{"compound": "ScTeBr", "space_group": "Pmmn", "method": "r²SCAN", "magnetic moment [μ_B/atom]": 0.00}
{"compound": "AgGaSeS", "space_group": "Cc", "method": "r²SCAN", "magnetic moment [μ_B/atom]": 0.00}
{"compound": "Mg2ScSbO6", "space_group": "R3", "method": "r²SCAN", "magnetic moment [μ_B/atom]": 0.00}
{"compound": "CaZnSiO4·H2O", "space_group": "Cc", "method": "r2SCAN+rVV10", "magnetic moment [μ_B/atom]": 0.00}
{"compound": "CsAg3Se2", "space_group": "C2/m", "method": "r2SCANh", "magnetic moment [μ_B/atom]": 0.00}
{"compound": "ZnInGaSe4", "space_group": "I-4", "method": "r2SCANh", "magnetic moment [μ_B/atom]": 0.00}
{"compound": "SnO(SO4)", "space_group": "C2/c", "method": "HSE", "magnetic moment [μ_B/atom]": 0.00}
{"compound": "ordered Zr0.5Ti0.5S3", "space_group": "Pm", "method": "r2SCAN+rVV10", "magnetic moment [μ_B/atom]": 0.00}
{"compound": "Pr2SbO2", "space_group": "I4/mmm", "method": "GGA-PBEsol", "remark": "4f moments left out", "magnetic moment [μ_B/atom]": 0.00}
{"compound": "Cs2HgAlBr6", "space_group": "Fm-3m", "method": "r2SCAN+rVV10", "magnetic moment [μ_B/atom]": 0.00}
{"compound": "Tl5PbBi2", "space_group": "Pbam", "method": "r2SCAN+rVV10", "magnetic moment [μ_B/atom]": 0.00}
{"compound": "Mg2IrAl", "space_group": "P63/mmc", "method": "r²SCAN", "magnetic moment [μ_B/atom]": 0.00}
{"compound": "CuSbTe", "space_group": "Pmn21", "method": "r²SCAN", "magnetic moment [μ_B/atom]": 0.00}
{"compound": "IrCuAl2", "space_group": "Cmme", "method": "r²SCAN", "magnetic moment [μ_B/atom]": 0.00}
{"compound": "BaY2ZnO5", "space_group": "Pnma", "method": "r²SCAN", "magnetic moment [μ_B/atom]": 0.00}
{"compound": "BiTeS4", "space_group": "P2/m", "method": "rev-vdW-DF2", "magnetic moment [μ_B/atom]": 0.00}